First-principles data

compound & space group & system & method & remark & result \\
\hline
amorphous 1:2:1 indium-gallium-zinc oxide & - & Ga atom (bonded to 4 O; 3.21 Å from the defect) at interstitial H (charge -1; as H on metal; nearest metals Ga at 1.6 Å, Zn at 2.1 Å, Ga at 2.7 Å, Ga at 3.1 Å and Ga at 3.2 Å) & LAK on r2SCAN geometries & such values missed their lab check; a learned potential made the glass; usually not the lowest form at this charge; includes a lasting rearrangement of the glass & ⁷¹Ga quadrupole coupling C_Q (eQV_zz/h) -8.1 MHz \\
Mg and Hf co-doped wurtzite AlN (25% and 25% of cation sites, respectively) & - & zero stress, one Al$_{24}$Mg$_{12}$Hf$_{12}$N$_{48}$ special quasirandom structure (SQS) & r2SCAN+rVV10 & - & mean Z*$_⊥$(Al), perpendicular to c 2.65 e; average cc component of the Born effective charge tensor of Al 2.78 e; mean Z*$_⊥$(Mg), perpendicular to c 1.88 e; average cc component of the Born effective charge tensor of Mg 2.03 e; mean Z*$_⊥$(Hf), perpendicular to c 3.54 e; average cc component of the Born effective charge tensor of Hf 4.13 e \\
the gas-phase dissociative electron attachment e⁻ + BiH3 → BiH2 + H⁻ & - & - & CCSD(T)//ωB97X-D3(BJ) & not checked against measurements & minimum energy thermochemically required for the reaction at 0 K 1.72 eV \\
Si$_2$H$_6$ adsorbed on the Si-terminated C54-TiSi$_2$(111) surface precovered with 8.8 Si atoms/nm² & - & 1.36 nm² surface supercell & rev-vdW-DF2 & - & net charge of the adsorbed species by Bader analysis -0.04 e; adsorption-induced work function shift Δφ -0.03 eV; highest harmonic wavenumber of the adsorbate 2154 cm-1 \\
wurtzite AlN with Mg on 12.5% of the cation sites and Ti on 12.5% of the cation sites & - & stress-free, one quasi-random Al36Mg6Ti6N48 cell & HSE06 & - & v$_L$ along c at constant D 9.70 km/s \\
Si dangling bond (backed by one Ge, one O and one Si) near the interface of HfO$_2$/SiO$_2$ on Si$_{0.75}$Ge$_{0.25}$(001) strained to Si & - & 0.6 Å into the Si0.75Ge0.25 from interface 1, the upper (001) face of Si0.75Ge0.25 against SiO2, total charge 0, reaction: Si-H + H′2 → Si-H′ + HH′ & r2SCAN+rVV10 & one path at one site in one model; more than one step, with one saddle converged; the same calculation in HSE06 missed its lab check & E(TS) w.r.t. isolated passivated site (q = 0) + gas-phase H$_2$ 2.27 eV \\
Mo(CO)6* + O* → Mo(CO)5* + CO2* on Mo(110) predosed to 4.6 O per nm² & - & surface cell area 1.75 nm² & rev-vdW-DF2 & the barrier may be too high, as the path starts above the reactants' lowest state & TS Mo···C distance (bond cleavage) 3.35 Å; C-O bond length in the transition state (forming bond) 1.64 Å; absolute value of the transition-state imaginary frequency, frozen slab 271 cm-1; net Bader charge of the adsorbate at the transition state -3.32 e; ZPE difference between transition state and initial state -0.02 eV \\
α-cristobalite SiO2(101) with 4.9 Si-H per nm² & - & etch step (*O)3SiH + HCl(g) → (*O)2SiHCl + *OH (HCl breaking the Si-O back bond), 1.63 nm² supercell & r2SCAN+rVV10 & - & outward supercell dipole with surface-bound products minus that of the starting surface 0.02 e Å \\
AlH2Cp adsorbed on Al-terminated Al3Ta(110) & - & - & optB88-vdW//rev-vdW-DF2 & the same calculation in rev-vdW-DF2 missed its lab check on binding energies & harmonic free energy of adsorption at 10 Pa and 200 °C -1.03 eV; harmonic free energy of adsorption at 10 Pa and 300 °C -0.75 eV; harmonic free energy of adsorption at 10 Pa and 400 °C -0.47 eV \\
the reaction BO* → B* + O* on Ru(0001) & - & - & rev-vdW-DF2 & this method missed its lab check & E$_a$ from the adsorbed reactant 1.89 eV \\
dissociative electron capture by Pd(OAc) to form Pd + OAc⁻ in the gas phase & - & - & B2GP-PLYP-D3(BJ)//ωB97X-D3(BJ) & not checked against measurements & minimum energy thermochemically required for the reaction at 0 K -0.39 eV \\
formation of the SbBr⁺/Cl⁻ ion pair in electron collisions with free SbClBr molecules & - & - & B2GP-PLYP-D3(BJ)//ωB97X-D3(BJ) & not checked against measurements & minimum energy thermochemically required for the reaction at 0 K 7.81 eV \\
alpha-aluminum oxide & - & oxygen interstitial, charge -1, spin 1/2, about C2 symmetry, nucleus: Al with 6 O at 1.86 to 1.99 Å, 2.78 Å from the atom with the most spin, mean of 2 alike & DD-PBE0 on HSE06 geometries & this charge is never the stable one & Voronoi spin population of the atom -0.001 electrons \\
amorphous InGaZnO4 & - & Ga atom (neighbours O at 1.84, 1.85, 1.87 and 1.93 Å; nearest metal Ga at 2.72 Å; 4.49 Å from the defect) at an O vacancy (charge +1; the missing O was bonded to 1 In and 2 Ga; nearest metals Ga at 2.2 Å, In at 2.3 Å, Ga at 2.9 Å, In at 2.9 Å and Zn at 3.6 Å) & r2SCAN & not checked against measurements; a learned potential made the glass; this method's Ga and In couplings were 30 to 70% too small in two measured radicals; the isotropic part lacks core polarization; this form is never the stable one in HSE06 & a$_{iso}$ for ⁶⁹Ga 73.5 MHz; smallest-magnitude principal value of the ⁶⁹Ga hyperfine tensor 70.1 MHz; principal ⁶⁹Ga hyperfine coupling constant of intermediate magnitude 70.4 MHz; largest-magnitude ⁶⁹Ga A-tensor principal component 80.0 MHz \\
bare W(110) & - & C atom (bonded to 3 H and N; one of 2 alike) of intact adsorbed SiMe3(NMe2), coverage 0.88 per nm² & RPBE ΔSCF on r2SCAN+rVV10 geometries & not checked against measurements & C 1s binding energy plus the adsorbate-free surface's work function, minus the 1s binding energy of C bonded to 3 H and one N in gas-phase Me3SiNMe2 -0.71 eV \\
rutile TiO$_2$–GeO$_2$ with (110) superlattice ordering & - & 3 and 1 cation planes in turn, stress-free, space group Pmmm, the ideal rutile cell's axes a ≤ b & LDA & the same calculation in PBEsol on the r2SCAN+rVV10 structure missed its lab check & electronic contribution to the permittivity along a 6.50; ε$_∞$ (E ∥ b) 6.50; ε$_∞$ along c 7.82 \\
Be(BH$_4$)$_2$ in solid form & - & I41cd chain phase, primitive cell of 8 formula units & PBE0-D4//rev-vdW-DF2 & the same calculation in rev-vdW-DF2 missed its lab check on differences between like compounds; melting and decomposition are ignored & log₁₀(P$_{sat}$/Pa) at -25 °C -0.8; log₁₀(P$_{sat}$/Pa) at 25 °C 1.9; log₁₀(P$_{sat}$/Pa) at 75 °C 3.8; T$_{subl}$ at p$_{sat}$ = 1 Torr 303 K \\
Ti(0001) with adsorbed ZrCl$_4$ and no other surface species or termination layer & - & undissociated, 0.84 molecules/nm² & r2SCAN+rVV10 & partly dissociated, with a bond stretched by over 18%; may include a change of the slab's magnetic state; the slab's magnetism is unchecked; the slab's magnetism is probably much exaggerated; at best metastable, as a reacted form is lower in r2SCAN+rVV10 & surface deformation energy 1.04 eV; adsorbate preparation energy 4.60 eV; interaction energy between the deformed adsorbate and the deformed surface -10.48 eV; non-local van der Waals contribution to the adsorption energy -0.68 eV; ZPE change on adsorption 0.01 eV; highest harmonic vibrational frequency of the adsorbate 309 cm-1 \\
($\bar{1}$11)-oriented monoclinic HfO$_2$ after surface hydroxylation (2.3 × 10¹⁴ terminal and 2.3 × 10¹⁴ bridging OH groups/cm²) & - & C atom (in C2F3O2; bonded to 2 O and C) of reacted CF3COOH (split into C2F3O2 (on Hf) and H (on O)), coverage 0.76 × 10¹⁴ cm⁻² & r2SCAN ΔSCF on r2SCAN+rVV10 geometries & not checked against measurements; other products may be lower; less sure, as electrons probably drifted into a level that the hole pulls down & chemical shift ΔE$_b$ of the carbon 1s binding energy relative to carbon bonded to 2 oxygen atoms and to carbon in CF$_3$COOH vapour -2.10 eV; C 1s final-state shift vs. C with 2 O and one C as nearest neighbors in CF$_3$COOH vapor -2.01 eV \\
reaction NH* → H* + N* on Al/Ni-terminated NiAl(110) precovered with 10.7 O per nm² & - & 0.94 nm² surface supercell & harmonic transition-state theory on r2SCAN+rVV10//rev-vdW-DF2 & the same calculation in rev-vdW-DF2 missed its lab check on clean surfaces' barriers; the surface itself rearranges & log10 of the reverse rate constant in s⁻¹ at 300 °C, per site at unit coverages 1.2 \\
sulfur–chromium neutral-atom pair in isolation & - & lowest electronic state found, head-on collision, vs. center-of-mass energy & scalar-relativistic ωB97M-V & not checked against measurements & minimum approach distance at an energy of 1 eV 1.602 Å; minimum approach distance at an energy of 3 eV 1.526 Å; minimum approach distance at an energy of 10 eV 1.371 Å; minimum approach distance at an energy of 30 eV 1.166 Å; minimum approach distance at an energy of 100 eV 0.908 Å; minimum approach distance at an energy of 300 eV 0.693 Å \\
tetragonal (P42/nmc) Hf$_{0.5}$Zr$_{0.5}$O$_2$:B with B at a cation-site fraction of 6.25% and compensating V_O at an O-site fraction of 1.56% & - & zero stress, one Hf$_{15}$Zr$_{15}$B$_2$O$_{63}$ special quasirandom structure (SQS) & HSE06 on r2SCAN+rVV10 geometries & the same calculation in r2SCAN+rVV10 missed its lab check; the tetragonal cell is distorted, and is tetragonal only on average & energy referenced to the polar Pca21 structure -8.7 meV per formula unit \\
HfO$_2$/Si(001) interface & - & mean line of the regular Hf atoms inside the amorphous HfO2 in a stack & PBEsol ΔSCF on HSE06 geometries & one small model of the interface & difference of the Hf 4f binding energy from that of gaseous HfF4 (the solid's counted from the valence band maximum of Si, and the gas's from the vacuum level) -8.50 eV \\
4H-SiC & P63mc & O on C's site next to interstitial H, 4H polytype, charge 0, spin 1/2, on the quasi-cubic site of C, about C1 symmetry, nucleus: Si with 1 H at 1.74 Å and 3 C at 1.86 to 1.89 Å, with the most spin & r2SCAN on HSE06 geometries & this charge is never the stable one & Voronoi spin population of the atom 0.303 electrons \\